compound & space group & system & theory & remark & result \\
\hline
splitting of Ni(CO)$_4$* into Ni(CO)$_3$* and CO* on the silicon-terminated (111) face of NiSi$_2$ already carrying 5.2 adsorbed iodine atoms per square nanometer & - & supercell area of 1.15 nm² & optB88-vdW//rev-vdW-DF2 & the same calculation in rev-vdW-DF2 missed its lab check on clean surfaces' barriers; only an estimate, as no saddle converged; it binds differently on the clean surface & TS energy shift, covered minus clean surface, gas-referenced 0.52 eV \\
a-InGaZnO$_4$ (cooling rate 3 K/ps) & - & O atom (bonded to 1 In and 2 Ga at 1.83 to 2.31 Å), defect-free, melt-quenched sample 6 & LAK on r2SCAN geometries & such values missed their lab check; a learned potential made the glass; the sign means little, as η is near 1 & oxygen-17 quadrupolar coupling C_Q -3.88 MHz \\
rearranged form of bare monoclinic HfO2(001), then modified (added HCl: 0.9 per nm²) & - & recoil ejection of Cl from the surface, 1.06 nm² slab at 0 K, Cl launched along the outward normal from 0.86 Å below the top atom, 2 bonds to substrate Hf & r2SCAN molecular dynamics & not checked against measurements & estimated final outward KE of ejected Cl following a recoil of 7.289 eV 0.47 eV; estimated final outward KE of ejected Cl following a recoil of 8.573 eV 1.79 eV \\
octafluorocyclobutane adsorbed on hydroxylated bixbyite Y2O3(111), with 3.1 bridging OH per nm² & - & coverage 0.52 per nm², intact & r2SCAN+rVV10 & - & shortest F-Y bond length between adsorbate and surface 2.84 Å; maximum adsorption-induced C–F bond length change 0.013 Å \\
SiC & F-43m & in uniaxial strain normal to (111), lateral lattice held & GGA-PBEsol & - & σ$_{true}$ at 1.2% tensile strain 6.39 GPa; σ$_{true}$ at 3% tensile strain 15.3 GPa; σ$_{true}$ at 6% tensile strain 28.0 GPa; σ$_{true}$ at 9% tensile strain 38.0 GPa; σ$_{true}$ at 12% tensile strain 44.7 GPa; σ$_{true}$ at 15% tensile strain 47.4 GPa \\
Zr-doped PbTiO$_3$ perovskite (6 Zr replacing Ti per 8 f.u.) & - & single SQS, unstressed, space group Cc (No. 9) & HSE06 on r2SCAN+rVV10 geometries & not checked against measurements & calculated band gap E$_g$ 3.88 eV \\
splitting of Si$_3$H$_8$* into SiH$_3$SiH$_2$* and SiH$_3$* on the silicon-terminated (111) face of CoSi$_2$ already carrying 5.4 adsorbed cobalt atoms per square nanometer & - & supercell area of 1.12 nm² & RPBE//rev-vdW-DF2 & not checked against measurements; a pose with a barely broken bond is lower; an adsorbed state may be short-lived; it may split as it lands & energy of reaction with all species adsorbed separately -2.24 eV \\
amorphous form of ZrF$_4$ & - & reaction Zr* + TMEDA(g) → Zr(TMEDA)* (TMEDA = tetramethylethylenediamine) at a top Zr atom (originally bonded to 6 F), 1.39 nm² supercell & rev-vdW-DF2//r2SCAN+rVV10 & not checked against measurements; one site of one small amorphous model & ΔE$_{uptake}$ of the ligand -2.14 eV \\
In-Ga-O in the amorphous phase (In:Ga at. ratio 1:2) & - & O atom (bonded to 2 In and 1 Ga; to 2 In and 2 Ga without the defect; 3.14 Å from the defect) at interstitial H (charge -1; as H on metal; nearest metals Ga at 1.6 Å, In at 1.9 Å, Ga at 2.9 Å, Ga at 3.3 Å and In at 3.6 Å) & LAK on r2SCAN geometries & such values missed their lab check; a learned potential made the glass; usually not the lowest form at this charge & oxygen-17 quadrupolar coupling C_Q 4.64 MHz \\
exchange reaction Ti(CH$_3$)Cl$_3$(g) + SiH$_2$Cl$_2$(g) → TiH(CH$_3$)Cl$_2$(g) + SiHCl$_3$(g) & - & - & transition-state theory with Eckart tunneling on ωB97M-V//ωB97X-D3(BJ) & not checked against measurements & high-pressure-limit log₁₀(reaction efficiency per collision) at 100 °C -21.0; high-pressure-limit log₁₀(reaction efficiency per collision) at 200 °C -17.7; high-pressure-limit log₁₀(reaction efficiency per collision) at 300 °C -15.6; high-pressure-limit log₁₀(reaction efficiency per collision) at 400 °C -14.1 \\
α-cristobalite SiO$_2$(101) surface with 4.9 single silanol groups per nm² & - & band of the Si-O stretch of OH bonded to Si (mixed with the bend of OH bonded to Si; motion of the slab's own bonds; the lower in wavenumber of 2 such; 3 modes per cell) at the reacting site before the step O-HfCl3* + glycol → O-HfCl2(OCH2CH2OH)* + HCl (earlier: HfCl4 binds at O-H and loses Cl as HCl), 1.6 nm² surface cell & r2SCAN+rVV10 & such values missed their lab check in r2SCAN+rVV10 & minimum harmonic wavenumber among the band's modes 909 cm-1; highest harmonic normal-mode frequency within the band 930 cm-1; harmonic IR band position for out-of-plane polarization 920 cm-1; harmonic vibrational frequency (E ∥ surface) 914 cm-1 \\
cubic BeTe & F$\bar{4}$3m, no. 216 & [100] tensile deformation with full transverse and shear relaxation & r²SCAN & - & transverse strain along [010] at 1% tensile strain -0.3 %; transverse strain along [010] at 2.5% tensile strain -0.7 %; transverse strain along [010] at 5% tensile strain -1.2 %; transverse strain along [010] at 7.5% tensile strain -1.7 %; transverse strain along [010] at 10% tensile strain -2.1 %; transverse strain along [010] at 12.5% tensile strain -2.5 % \\
Ag on N's site in free-standing monolayer h-BN & - & - & HSE & the electrons may not be bound; the conduction band edge is a weakly bound state; such values missed their lab check & trap depth E$_c$ − E$_t$ (0/−1) 0.47 eV \\
B substituting for Si at the Σ3 (111)[1-10] symmetric tilt grain boundary in diamond-cubic Si & - & charge -1, GB area of 1.16 nm² per solute atom & GGA-PBEsol & not checked against measurements; no finite-size charge correction & solute binding energy at the most stable site relative to a substitutional site in bulk Si, negative if bound 0.01 eV \\
bismuth in fcc copper at the (111)/($\bar{1}$$\bar{1}$5)[1$\bar{1}$0] asymmetric tilt boundary (Σ = 9) & - & 1 solute atom per 1.00 nm² & r²SCAN & only its sign was checked against measurements & Rice-Wang strengthening energy per solute atom (positive = strengthening, negative = embrittling), solute left at its as-cleaved site -1.75 eV; change in work of separation per area, solute retained at the site exposed by cleavage -0.28 J m⁻² \\
alpha-Al$_2$O$_3$ & R$\bar{3}$c, no. 167 & $\mathrm{Pt_{Al}}$, N↑ − N↓ equivalent to 1 μB at q = 0 and 2 μB at q = -1 & HSE & such values missed their lab check & emission linewidth at 0 K for electron capture by the 0 charge state 0.78 eV; 0 K emission peak width (FWHM) for capture of a VBM hole by the -1 charge state 0.71 eV \\
silicon dangling bond back-bonded to three carbon atoms near the interface of Al$_2$O$_3$ with the (0001) face of 4H-SiC & - & 0.8 Å into the 4H-SiC from interface 1, the Si face, (0001), of 4H-SiC against Al2O3, total charge 0, reaction: Si• + HCl → Si-Cl + H & LC-ωPBE & one path at one site in one model; the start was held apart, and is no minimum; the path dips below its end; not checked against measurements & reaction energy -0.87 eV \\
W diffusion along the coincidence interface of Ru(0001) with N-terminated wurtzite AlN(000-1) & - & matched at 4:3 surface cells, rotated by 30°, AlN strained by 0.5% and 0.5% & RPBE & the same calculation in r2SCAN missed its lab check; an idealized interface & segregation energy, E$_{seg}$, with respect to the most stable bulk site in Ru (negative for attraction) -0.35 eV \\
In-Zn-O in the amorphous phase (In:Zn at. ratio 2:1) & - & In atom (with a share of the trapped electrons; neighbours O at 2.15, 2.17, 2.35 and 2.47 Å; nearest metal Zn at 2.82 Å; 6.72 Å from the defect) at interstitial H (charge -1; as a hydroxyl; nearest metals Zn at 2.5 Å, In at 2.5 Å, Zn at 2.5 Å, In at 2.9 Å and Zn at 3.1 Å) & r²SCAN & not checked against measurements; a learned potential made the glass; it may ionize in a larger cell; metals trap two of the electrons, and in HSE06 such forms are almost never as stable as charge +1; without the cell's charged background, about 0.2 eV higher per unit of positive charge; with the core hole its sign may differ & initial-state In 1s core-level binding energy shift relative to the In average in the defect-free film 0.17 eV; initial-state In 1s core-level binding energy shift relative to the same atom in the defect-free structure -0.04 eV \\
gaseous W(NtBu)(NMe2) & - & name: (tert-butylimido)(dimethylamido)tungsten & G0W0@ωB97X-D3(BJ)//ωB97X-D3(BJ) & not checked against measurements; a ground state's spin is unsure & electron binding energy of occupied level 25, numbered downward from the highest with degenerate levels taken together 22.1 eV; electron binding energy of occupied level 26, numbered downward from the highest with degenerate levels taken together 22.5 eV; electron binding energy of occupied level 27, numbered downward from the highest with degenerate levels taken together 23.1 eV; electron binding energy of occupied level 28, numbered downward from the highest with degenerate levels taken together 26.2 eV; electron binding energy of occupied level 29, numbered downward from the highest with degenerate levels taken together 27.5 eV \\
the reactant complex of the gas-phase oxidative addition RhH(CO)3 + H2S → RhH2(SH)(CO)3 & - & singlet & r2SCAN-D4//ωB97X-D3(BJ) & not checked against measurements & H$_{rel}$ (298 K, separated reactants as zero) -40.6 kJ/mol \\
pristine β-Ga$_2$O$_3$(010) & - & N atom (in C4H12N2Si; bonded to 2 C and Si) of reacted SiH(NMe2)3 (split into C4H12N2Si (on Ga and O), H (on Ga) and C2H6N (on Ga)), θ = 0.73 nm⁻² & r2SCAN on r2SCAN+rVV10 geometries & the surface is metastable, as it has a lower form; other products may be lower & Bader atomic charge q(N) in the electronic ground state -1.59 e; final-state Bader charge of N, including the core-hole charge -1.35 e; core-hole-induced increase in the adsorbate's Bader electron count (overestimates CT) 0.20 \\
Ta(NtBu)(NEt2)3 adsorbed on bare Al(111) & - & undissociated, 0.69 molecules/nm² & rev-vdW-DF2 & the same calculation in r2SCAN+rVV10 missed its lab check; partly dissociated, with a bond stretched by over 18% & adsorption energy E$_{ads}$ (negative = exothermic) -1.16 eV \\
Zn-decorated (21$\bar{3}$1) twin boundary of hcp-Ru & - & solute coverage 1.07 atoms/nm² & RPBE & the same calculation in r2SCAN missed its lab check & segregation energy at the most stable site, relative to the most stable site in bulk Ru (negative = bound) -0.62 eV \\